{"compound": "GaN(10-10) with one OH on each top Ga and one H on each top N, after adsorption of 8.1 HF per nm²", "system": "simulation cell with a 0.99 nm² cross-section parallel to the surface", "method": "r2SCAN+rVV10", "remark": "a rebuilt layer, which a real surface needn't reach; from a provisional projection", "mean H-N ICOHP (added H bonded to 1 N) [eV]": -8.69, "mean H-N bond order ICOBI (added H bonded to 1 N)": 0.81}